hexagonal As1 Au1 Ca1 (P-6m2, no. 187) by SCAN+rVV10 -> E_f -1.0 eV atom⁻¹
monoclinic Be1 Cd2 Hg1 Mg2 S6 (Pm, no. 6) by SCAN -> E_f -1.0 eV atom⁻¹
Ba3Ga2Ge2 (Immm) by HSE06 -> E_f -0.6 eV atom⁻¹
orthorhombic Ga1 O3 Y1 (Imma, no. 74) by HSE06 -> E_f -2.8 eV atom⁻¹
trigonal Hf1 S4 Se2 Sn2 (P-3m1, no. 164) by PET-OMat-S (machine-learned potential) (remark: doubtful: it includes the strain energy of another functional's geometry) -> E_f -0.7 eV atom⁻¹
monoclinic Au4 Co1 S7 Sn2 (C2, no. 5) by WC (remark: not the ground state; doubtful: it includes the strain energy of another functional's geometry) -> E_f 0.0 eV atom⁻¹
tetragonal Au1 In1 Sn1 (I4/mmm, no. 139) by PBEsol -> E_f -0.1 eV atom⁻¹
monoclinic Ge1 O5 Sn1 Zn1 (C2/c, no. 15) by LAK (remark: doubtful: it includes the strain energy of another functional's geometry) -> E_f -1.9 eV atom⁻¹
trigonal Cd3 Se5 Te1 Zn3 (P3m1, no. 156) by PET-MAD-S 1.6 (machine-learned potential) -> E_f -0.8 eV atom⁻¹
cubic La3 O1 Zn1 (Pm-3m, no. 221) by PBEsol -> E_f -1.3 eV atom⁻¹
tetragonal Hf2 Mo1 Pt1 (P4/mmm, no. 123) by BEEF-vdW -> E_f -0.6 eV atom⁻¹
monoclinic Cu8 In2 Sb1 (C2/m, no. 12) by SevenNet-0 (machine-learned potential) (remark: doubtful) -> E_f 0.1 eV atom⁻¹
Ca2Rh3P (R-3m) by PBEsol -> E_f -0.7 eV atom⁻¹
rhombohedral Ba1 Cd1 O6 Sn2 (R32, no. 155) by PBEsol -> E_f -1.9 eV atom⁻¹
tetragonal Ag1 Ba4 Cu1 O8 Sc2 (I4/mmm, no. 139) by BLYP (remark: doubtful: it includes the strain energy of another functional's geometry) -> E_f -2.1 eV atom⁻¹
tetragonal Mg2 Nb2 Sc1 (I4/mmm, no. 139) by optPBE-vdW -> E_f 0.2 eV atom⁻¹